Simulation summary

With ωB97M-V/SMD//B3LYP-D4 with 12 explicit outer waters and a learned potential's vibrations, we obtain for the aqueous conversion of [Ge(C2H3O2)2(OH)3]⁻ (trigonal bipyramidal, singlet, ligand bound by 2 carboxyl O) to [Ge(C2H3O2)2(OH)3(H2O)]⁻ (octahedral, singlet, ligand bound by 2 carboxyl O) (balanced by liquid water; ligand, in any protonation state: acetate) (remark: not checked against measurements; unsure by about 10 kJ/mol) a ΔG° at 25 °C of 21.0 kJ/mol.
Calculations on the aqueous conversion of [GeF(OH)(H2O)2] (seesaw, singlet) to [GeF(OH)] (bent, singlet) (balanced by liquid water) with r2SCAN-D4/SMD//B3LYP-D4 with no outer waters (remark: not checked against measurements) yield a ΔG° at 25 °C of 4.8 kJ/mol.
With ωB97M-V/SMD//B3LYP-D4 with no outer waters, we obtain for the aqueous conversion of [V(C6H4O2)(H2O)4]⁺ (octahedral, triplet, ligand bound by 2 phenolic O) to [V(C6H5O2)(OH)(H2O)4]⁺ (octahedral, triplet, ligand bound by 1 phenolic O, protonated at phenolic O) (balanced by liquid water; ligand, in any protonation state: catecholate) (remark: not checked against measurements) a ΔG° at 25 °C of 20.6 kJ/mol.
With r2SCAN-D4/SMD//B3LYP-D4 with no outer waters, we obtain for the aqueous conversion of [Cd(C2H3O2)2(H2O)3] (distorted octahedral, singlet, ligand bound by 3 carboxyl O) to [Cd(C2H3O2)2(H2O)4] (octahedral, singlet, ligand bound by 2 carboxyl O) (balanced by liquid water; ligand, in any protonation state: acetate) (remark: not checked against measurements) a ΔG° at 25 °C of 5.7 kJ/mol.
With PBE0-D3(BJ)/SMD//B3LYP-D4 with no outer waters, we obtain for the aqueous conversion of [Ru(C10H12N2O8)(OH)]²⁻ (octahedral, doublet, ligand bound by 2 amine N and 3 carboxyl O) to [Ru(C10H12N2O8)(OH)(H2O)]²⁻ (octahedral, doublet, ligand bound by 2 amine N and 2 carboxyl O) (balanced by liquid water; ligand, in any protonation state: ethylenediaminetetraacetate) (remark: not checked against measurements) a ΔG° at 25 °C of 17.4 kJ/mol.
Calculations on the aqueous conversion of [Zr(C6H12NO3)(OH)(H2O)] (distorted octahedral, singlet, ligand bound by 3 alcohol O and 1 amine N) to [Zr(C6H13NO3)(OH)2] (octahedral, singlet, ligand bound by 2 alcohol O, 1 alcohol OH and 1 amine N, protonated at coordinated alcohol O) (balanced by liquid water; ligand, in any protonation state: triethanolamine) with PBE0-D3(BJ)/SMD//B3LYP-D4 with no outer waters (remark: not checked against measurements) yield a ΔG° at 25 °C of -6.8 kJ/mol.
With LC-ωPBE-D3(BJ)/SMD//B3LYP-D4 with no outer waters, we obtain for the aqueous conversion of [MnBr(H2O)5]⁺ (octahedral, sextet) to [MnBr(H2O)6]⁺ (pentagonal bipyramidal, sextet) (balanced by liquid water) (remark: not checked against measurements) a ΔG° at 25 °C of 35.9 kJ/mol.
With r2SCAN-D4/SMD//B3LYP-D4 with no outer waters, we obtain for the aqueous conversion of [WO(C7H4O3)(OH)2(H2O)] (distorted octahedral, singlet, ligand bound by 1 carboxyl O and 1 phenolic O) to [WO2(C7H5O3)(OH)] (square pyramidal, singlet, ligand bound by 1 carboxyl O and 1 phenolic O, protonated at carboxyl O) (balanced by liquid water; ligand, in any protonation state: salicylate) (remark: not checked against measurements) a ΔG° at 25 °C of 12.3 kJ/mol.
With ωB97M-V/SMD//B3LYP-D4 with no outer waters, we obtain for the aqueous conversion of [Cu(C6H18N4)(H2O)]²⁺ (square pyramidal, doublet, ligand bound by 4 amine N) to [Cu(C6H18N4)]²⁺ (square planar, doublet, ligand bound by 4 amine N) (balanced by liquid water; ligand, in any protonation state: triethylenetetramine) (remark: not checked against measurements) a ΔG° at 25 °C of 5.7 kJ/mol.
Calculations on the aqueous conversion of [Sc(C2H4NO2)(OH)(H2O)4]⁺ (pentagonal bipyramidal, singlet, ligand bound by 1 amine N and 1 carboxyl O) to [Sc(C2H5NO2)(OH)2(H2O)3]⁺ (octahedral, singlet, ligand bound by 1 carboxyl O, protonated at amine N) (balanced by liquid water; ligand, in any protonation state: glycinate) with ωB97M-V/SMD//B3LYP-D4 with no outer waters (remark: not checked against measurements) yield a ΔG° at 25 °C of 10.2 kJ/mol.
With r2SCAN-D4/SMD//B3LYP-D4 with no outer waters, we obtain for the aqueous conversion of [CeF3(OH)(H2O)3] (pentagonal bipyramidal, singlet) to [CeF3(OH)(H2O)2] (octahedral, singlet) (balanced by liquid water) (remark: not checked against measurements) a ΔG° at 25 °C of -1.3 kJ/mol.
Calculations on the aqueous conversion of [Fe(C4H4O6)(OH)(H2O)3]⁻ (distorted trigonal bipyramidal, quintet, ligand bound by 1 carboxyl O, protonated at alcohol O ×2) to [Fe(C4H3O6)(H2O)3]⁻ (octahedral, quintet, ligand bound by 1 alcohol O, 1 alcohol OH and 1 carboxyl O, protonated at coordinated alcohol O) (balanced by liquid water; ligand, in any protonation state: L-tartrate) with r2SCAN-D4/SMD//B3LYP-D4 with no outer waters (remark: not checked against measurements) yield a ΔG° at 25 °C of 7.8 kJ/mol.
With LC-ωPBE-D3(BJ)/SMD//B3LYP-D4 with no outer waters, we obtain for the aqueous conversion of [TiCl(OH)3(H2O)2]⁻ (distorted octahedral, doublet) to [TiCl(OH)3(H2O)]⁻ (trigonal bipyramidal, doublet) (balanced by liquid water) (remark: not checked against measurements) a ΔG° at 25 °C of -16.3 kJ/mol.
Calculations on the aqueous conversion of [Hg(C2H3N3)2(H2O)3]²⁺ (distorted square pyramidal, singlet, ligand bound by 2 ring N, protonated at ring N ×2) to [Hg(C2H3N3)2(H2O)2]²⁺ (seesaw, singlet, ligand bound by 2 ring N, protonated at ring N ×2) (balanced by liquid water; ligand, in any protonation state: 1,2,4-triazole) with ωB97M-V/SMD//B3LYP-D4 with no outer waters (remark: not checked against measurements; a structure keeps a stray imaginary mode) yield a ΔG° at 25 °C of -12.5 kJ/mol.
Calculations on the aqueous conversion of [Cu(C4H5NO4)(H2O)2] (square pyramidal, doublet, ligand bound by 1 amine N and 2 carboxyl O) to [Cu(C4H5NO4)(H2O)4] (octahedral, doublet, ligand bound by 1 amine N and 1 carboxyl O) (balanced by liquid water; ligand, in any protonation state: L-aspartate) with PBE0-D3(BJ)/SMD//B3LYP-D4 with no outer waters (remark: not checked against measurements) yield a ΔG° at 25 °C of 3.1 kJ/mol.
With PBE0-D3(BJ)/SMD//B3LYP-D4 with no outer waters, we obtain for the aqueous conversion of [Cd(C3H3O4)(H2O)5]⁺ (octahedral, singlet, ligand bound by 1 carboxyl O, protonated at carboxyl O) to [Cd(C3H3O4)(H2O)6]⁺ (pentagonal bipyramidal, singlet, ligand bound by 1 carboxyl O, protonated at carboxyl O) (balanced by liquid water; ligand, in any protonation state: malonate) (remark: not checked against measurements) a ΔG° at 25 °C of 26.7 kJ/mol.
Calculations on the aqueous conversion of [WO(C6H6O7)(OH)(H2O)] (distorted octahedral, doublet, ligand bound by 1 alcohol OH and 2 carboxyl O, protonated at carboxyl O and coordinated alcohol O) to [WO(C6H7O7)(OH)2] (octahedral, doublet, ligand bound by 1 alcohol OH and 2 carboxyl O, protonated at carboxyl O ×2 and coordinated alcohol O) (balanced by liquid water; ligand, in any protonation state: citrate) with PBE0-D3(BJ)/SMD//B3LYP-D4 with no outer waters (remark: not checked against measurements) yield a ΔG° at 25 °C of 16.7 kJ/mol.
With r2SCAN-D4/SMD//B3LYP-D4 with no outer waters, we obtain for the aqueous conversion of [Zr(C6H5O3)(OH)3(H2O)] (distorted octahedral, singlet, ligand bound by 1 carbonyl O and 1 phenolic O) to [Zr(C6H5O3)(OH)3(H2O)2] (pentagonal bipyramidal, singlet, ligand bound by 1 carbonyl O and 1 phenolic O) (balanced by liquid water; ligand, in any protonation state: maltolate) (remark: not checked against measurements) a ΔG° at 25 °C of 24.6 kJ/mol.
Calculations on the aqueous conversion of [Y(C3H2O4)2(H2O)5]⁻ (square antiprismatic, singlet, ligand bound by 3 carboxyl O) to [Y(C3H2O4)2(H2O)6]⁻ (dodecahedral, singlet, ligand bound by 2 carboxyl O) (balanced by liquid water; ligand, in any protonation state: malonate) with r2SCAN-D4/SMD//B3LYP-D4 with no outer waters (remark: not checked against measurements) yield a ΔG° at 25 °C of 16.0 kJ/mol.
With ωB97M-V/SMD//B3LYP-D4 with no outer waters, we obtain for the aqueous conversion of [MoO3(C6H5O3)(OH)]²⁻ (distorted octahedral, singlet, ligand bound by 1 carbonyl O and 1 phenolic O) to [MoO3(C6H5O3)(OH)(H2O)]²⁻ (octahedral, singlet, ligand bound by 1 phenolic O) (balanced by liquid water; ligand, in any protonation state: maltolate) (remark: not checked against measurements) a ΔG° at 25 °C of 17.3 kJ/mol.
Calculations on the aqueous conversion of [Sr(H3SiO4)(OH)(H2O)6] (distorted dodecahedral, singlet, ligand bound by 1 OH, protonated at O ×2 and coordinated O) to [Sr(H3SiO4)(OH)(H2O)5] (pentagonal bipyramidal, singlet, ligand bound by 1 O, protonated at O ×3) (balanced by liquid water; ligand, in any protonation state: silicate) with PBE0-D3(BJ)/SMD//B3LYP-D4 with no outer waters (remark: not checked against measurements) yield a ΔG° at 25 °C of -4.8 kJ/mol.
Calculations on the aqueous conversion of [Ce(C2O4)(H2O)7]⁺ (capped square antiprismatic, doublet, ligand bound by 2 carboxyl O) to [Ce(C2O4)(H2O)5]⁺ (capped trigonal prismatic, doublet, ligand bound by 2 carboxyl O) (balanced by liquid water; ligand, in any protonation state: oxalate) with ωB97M-V/SMD//B3LYP-D4 with no outer waters (remark: not checked against measurements) yield a ΔG° at 25 °C of 4.1 kJ/mol.
With ωB97M-V/SMD//B3LYP-D4 with no outer waters, we obtain for the aqueous conversion of [Y(HSO4)(H2O)8]²⁺ (tricapped trigonal prismatic, singlet, ligand bound by 1 sulfuryl O, protonated at sulfuryl O) to [Y(HSO4)(H2O)6]²⁺ (dodecahedral, singlet, ligand bound by 2 sulfuryl O, protonated at sulfuryl O) (balanced by liquid water; ligand, in any protonation state: sulfate) (remark: not checked against measurements) a ΔG° at 25 °C of -3.7 kJ/mol.
Calculations on the aqueous conversion of [Zr(C5H8NO2)(OH)3(H2O)] (distorted octahedral, singlet, ligand bound by 1 amine N and 1 carboxyl O) to [Zr(C5H9NO2)(OH)4(H2O)] (octahedral, singlet, ligand bound by 1 carboxyl O, protonated at amine N) (balanced by liquid water; ligand, in any protonation state: L-prolinate) with PBE0-D3(BJ)/SMD//B3LYP-D4 with no outer waters (remark: not checked against measurements) yield a ΔG° at 25 °C of 18.4 kJ/mol.
With ωB97M-V/SMD//B3LYP-D4 with no outer waters, we obtain for the aqueous conversion of [TeO(C2HO4)2(OH)3]⁻ (octahedral, singlet, ligand bound by 2 carboxyl O, protonated at carboxyl O ×2) to [TeO(C2O4)2(OH)]⁻ (octahedral, singlet, ligand bound by 4 carboxyl O) (balanced by liquid water; ligand, in any protonation state: oxalate) (remark: not checked against measurements) a ΔG° at 25 °C of -28.6 kJ/mol.
Calculations on the aqueous conversion of [Zr(C5H8NO4)(OH)3(H2O)] (distorted octahedral, singlet, ligand bound by 2 carboxyl O, protonated at amine N) to [Zr(C5H7NO4)(OH)2(H2O)2] (pentagonal bipyramidal, singlet, ligand bound by 1 amine N and 2 carboxyl O) (balanced by liquid water; ligand, in any protonation state: L-glutamate) with r2SCAN-D4/SMD//B3LYP-D4 with no outer waters (remark: not checked against measurements) yield a ΔG° at 25 °C of 13.7 kJ/mol.
Calculations on the aqueous conversion of [RuO3(C2H5NO2)(H2O)] (trigonal bipyramidal, triplet, ligand bound by 1 amine N, protonated at carboxyl O) to [RuO2(C2H5NO2)(OH)2] (trigonal bipyramidal, singlet, ligand bound by 1 carboxyl O, protonated at amine N) (balanced by liquid water; ligand, in any protonation state: glycinate) with r2SCAN-D4/SMD//B3LYP-D4 with no outer waters (remark: not checked against measurements) yield a ΔG° at 25 °C of -3.4 kJ/mol.
With r2SCAN-D4/SMD//B3LYP-D4 with no outer waters, we obtain for the aqueous conversion of [Cd(C3H2O4)(OH)(H2O)3]⁻ (distorted trigonal bipyramidal, singlet, ligand bound by 1 carboxyl O) to [Cd(C3H2O4)(OH)(H2O)2]⁻ (tetrahedral, singlet, ligand bound by 1 carboxyl O) (balanced by liquid water; ligand, in any protonation state: malonate) (remark: not checked against measurements) a ΔG° at 25 °C of 2.5 kJ/mol.
With PBE0-D3(BJ)/SMD//B3LYP-D4 with no outer waters, we obtain for the aqueous conversion of [Bi(C2H5O7P2)(H2O)4] (roughly pentagonal bipyramidal, singlet, ligand bound by 1 alcohol O and 2 phosphoryl O, protonated at phosphoryl O ×2) to [Bi(C2H5O7P2)(H2O)5] (dodecahedral, singlet, ligand bound by 3 phosphoryl O, protonated at alcohol O and phosphoryl O) (balanced by liquid water; ligand, in any protonation state: 1-hydroxyethane-1,1-diphosphonate) (remark: not checked against measurements) a ΔG° at 25 °C of 9.4 kJ/mol.
With LC-ωPBE-D3(BJ)/SMD//B3LYP-D4 with no outer waters, we obtain for the aqueous conversion of [V(C2O4)(H2O)4]⁺ (octahedral, triplet, ligand bound by 2 carboxyl O) to [V(C2O4)(H2O)5]⁺ (capped trigonal prismatic, triplet, ligand bound by 2 carboxyl O) (balanced by liquid water; ligand, in any protonation state: oxalate) (remark: not checked against measurements) a ΔG° at 25 °C of 24.0 kJ/mol.
With PBE0-D3(BJ)/SMD//B3LYP-D4 with no outer waters, we obtain for the aqueous conversion of [Co(C6H18N4)(H2O)2]²⁺ (octahedral, quartet, ligand bound by 4 amine N) to [Co(C6H18N4)(H2O)]²⁺ (square pyramidal, doublet, ligand bound by 4 amine N) (balanced by liquid water; ligand, in any protonation state: triethylenetetramine) (remark: not checked against measurements) a ΔG° at 25 °C of 22.2 kJ/mol.
Calculations on the aqueous conversion of [Hf(H3SiO4)2(OH)3(H2O)]⁻ (octahedral, singlet, ligand bound by 2 O, protonated at O ×6) to [Hf(H3SiO4)2(OH)3]⁻ (trigonal bipyramidal, singlet, ligand bound by 2 O, protonated at O ×6) (balanced by liquid water; ligand, in any protonation state: silicate) with r2SCAN-D4/SMD//B3LYP-D4 with no outer waters (remark: not checked against measurements) yield a ΔG° at 25 °C of 19.6 kJ/mol.